When Zn2SSe (space group Cm) (under uniaxial strain of +0.5% in the [100] direction) is calculated with GGA-PBEsol, the V/N is 20.8 Å³/atom. We ran PBEsol+SOC on FrCrTe2 (space group R-3m) and found that its net magnetization is 0.75 μ_B/atom.